Calculations on ordered CdBr0.25Cl1.75 (Pm) with r2SCAN+D4 yield a CdBr2–CdCl2 mixing energy (R-3m endmembers as reference) of 1.889 meV/atom.